DFT results

crystal  symmetry  case  method  remark  energy of substitution [eV]
TaSn3S8  P2/m  P substituting for S (site 1 of 4), 1 in 16  r2SCAN+D3(BJ)  -  2.2
CuO6Y3  P-1  Er_Y (6-fold site), 1 of 9 replaced  PBEsol  -  0.5
CuPt-ordered AsIn2P  -  Ga_In (next to 3 As and 1 P), 1 of 14 replaced  r²SCAN  -  -0.2
MgZn6Te7  R3m  Al substituting for Zn (site 5 of 6), 1 in 18  PBEsol  doubtful: it relaxed to a cell whose proportions differ from the given one's by over 8%  1.1
Al8HfSc3  R3m  Mg_Sc (next to 12 Al, 1 Hf and 3 Sc), 1 of 12 replaced  PBEsol  -  1.5
Sc2PdCu2  P4/mbm  Nb substituting for Sc, 1 in 12  AM05  doubtful: it includes the strain energy of another functional's geometry  1.2
CuHf4Ir3  Pmm2  Zn_Cu, 1 of 4 replaced  r2SCAN+rVV10  doubtful: it includes the strain energy of another functional's geometry  0.0
Hf2Rh4ScZn  R-3m  Hg_Zn, 1 of 4 replaced  AM05  doubtful: it includes the strain energy of another functional's geometry  0.8